Computed values

C6H10F6N2Si in P2/c, no. 13 (at 2 GPa) was studied in HSE06+D3, where its maximum distance from C to its first-shell neighbors equals 1.446 Å and its volumetric strain equals -8.317 %.

Within r2SCAN+D3(BJ), C4N5Se3 in P-1, no. 2 (-1% biaxial strain in the (001) plane) is found to have a maximum distance from C to its first-shell neighbors of 1.464 Å and a strain component in the direction normal to (001) of 0.513 %.

C7H9NO2S in P1, no. 1 was studied in r2SCAN+D3(BJ), where its maximum distance from C to its first-shell neighbors equals 1.496 Å.

C22H10Cl4N2 in P-1, no. 2 (at 3 GPa) was studied in HSE06+D3, where its maximum distance from C to its first-shell neighbors equals 1.428 Å and its volumetric strain equals -15.99 %.

Within r2SCAN+D3(BJ), C10H6F6N2O2 in P-1, no. 2 (at 6 GPa) is found to have a maximum distance from C to its first-shell neighbors of 1.399 Å and a volumetric strain of -17.89 %.

Within rVV10, C20H17N3O3 in P1, no. 1 (at 1 GPa) is found to have a maximum distance from C to its first-shell neighbors of 1.507 Å and a volumetric strain of -5.815 %.

Within HSE06+D3, carbon disulphide in Cmce, no. 64 (at 1.5 GPa) is found to have a maximum distance from C to its first-shell neighbors of 1.541 Å and a volumetric strain of -19.27 %.

Within r2SCAN+D3(BJ), C3H6N2S in P21/c, no. 14 (at 2 GPa) is found to have a maximum distance from C to its first-shell neighbors of 1.341 Å and a volumetric strain of -9.753 %.

triclinic tetrathiafulvalene (C6H4S4) (at 2 GPa) was studied in r2SCAN+D3(BJ), where its maximum distance from C to its first-shell neighbors equals 1.350 Å and its volumetric strain equals -11.00 %.

C10H12O8 in P-1, no. 2 (at 2 GPa) was studied in HSE06+D3, where its maximum distance from C to its first-shell neighbors equals 1.493 Å and its volumetric strain equals -10.54 %.

TaW3C2N2 in Cm (-0.8% uniaxial strain along [001]) was studied in r²SCAN, where its maximum distance from C to its first-shell neighbors equals 2.211 Å and its avg. transverse strain ε_T equals 0.192 %.

Within r2SCAN+D3(BJ), C3H6N8 in P-1 is found to have a maximum distance from C to its first-shell neighbors of 1.387 Å.

Within r2SCAN+D3(BJ), C11H12FIN4O3 in P1, no. 1 (at 2 GPa) is found to have a maximum distance from C to its first-shell neighbors of 1.429 Å and a volumetric strain of -10.33 %.

Within r2SCAN+D3(BJ), C7H12Cl6N6O6 in C2 is found to have a maximum distance from C to its first-shell neighbors of 1.789 Å.

Within r2SCAN+D3(BJ), C10Br22 in P-1, no. 2 (-1.6% biaxial strain in the (100) plane) is found to have a maximum distance from C to its first-shell neighbors of 1.596 Å and a strain component in the direction normal to (100) of 1.476 %.

Within r²SCAN, VHf2ScC4 in P2/m, no. 10 (-4.5% biaxial strain in the (010) plane) is found to have a maximum distance from C to its first-shell neighbors of 2.295 Å and a strain component in the direction normal to (010) of 2.575 %.

C20H20S2 in P-1 (at 2 GPa) was studied in HSE06+D3, where its maximum distance from C to its first-shell neighbors equals 1.496 Å and its volumetric strain equals -12.18 %.

C22H14N2 in P21/c, no. 14 (at 2 GPa) was studied in HSE06+D3, where its maximum distance from C to its first-shell neighbors equals 1.442 Å and its volumetric strain equals -9.657 %.

C30H18 in P21/c, no. 14 (at 6 GPa) was studied in HSE06+D3, where its maximum distance from C to its first-shell neighbors equals 1.446 Å and its volumetric strain equals -19.75 %.

C5H13N3O3 in P-1, no. 2 (-2% biaxial strain in the (001) plane) was studied in r2SCAN+D3(BJ), where its maximum distance from C to its first-shell neighbors equals 1.314 Å and its strain component in the direction normal to (001) equals 1.527 %.

Sn3Si3C4Ge2 in Cm, no. 8 (+0.8% biaxial strain in the (001) plane) was studied in r²SCAN, where its maximum distance from C to its first-shell neighbors equals 2.387 Å and its strain component in the direction normal to (001) equals -0.292 %.

C20H18 in C2, no. 5 (at 1.5 GPa) was studied in r2SCAN+D3(BJ), where its maximum distance from C to its first-shell neighbors equals 1.503 Å and its volumetric strain equals -9.458 %.

Within HSE06+D3, C14H12O8S4 in P-1, no. 2 (+1% biaxial strain in the (001) plane) is found to have a maximum distance from C to its first-shell neighbors of 1.485 Å.

Within HSE06+D3, C6H3I3 in P212121, no. 19 (at 4.5 GPa) is found to have a maximum distance from C to its first-shell neighbors of 1.386 Å and a volumetric strain of -24.58 %.

Within rVV10, C14H6Br2O2 in P-1, no. 2 (at 4 GPa) is found to have a maximum distance from C to its first-shell neighbors of 1.471 Å and a volumetric strain of -13.85 %.

Within r2SCAN+D3(BJ), C16H11IO in P1, no. 1 (at 1 GPa) is found to have a maximum distance from C to its first-shell neighbors of 1.498 Å and a volumetric strain of -8.465 %.

C14H22CuN4 in P-1, no. 2 (at 1 GPa) was studied in r2SCAN+D3(BJ), where its maximum distance from C to its first-shell neighbors equals 1.507 Å and its volumetric strain equals -6.581 %.

C16H8Br8GaS4Se8 in C2/c, no. 15 (+1% uniaxial strain along [001]) was studied in r2SCAN+D3(BJ), where its maximum distance from C to its first-shell neighbors equals 1.358 Å.

C10H8Cl2CuI2N2 in P-1, no. 2 was studied in r2SCAN+D3(BJ), where its maximum distance from C to its first-shell neighbors equals 1.388 Å.

C2H6N4Se2 in P21/c, no. 14 (+0.5% biaxial strain in the (001) plane) was studied in r2SCAN+D3(BJ), where its maximum distance from C to its first-shell neighbors equals 1.484 Å.

Within r²SCAN, dichromium carbide in Fddd, no. 70 (-4.5% biaxial strain in the (001) plane) is found to have a maximum distance from C to its first-shell neighbors of 2.166 Å and a strain component in the direction normal to (001) of 3.498 %.

C6H14N4O6 in P21/c, no. 14 (+1.5% biaxial strain in the (100) plane) was studied in HSE06+D3, where its maximum distance from C to its first-shell neighbors equals 1.338 Å and its strain component in the direction normal to (100) equals -1.914 %.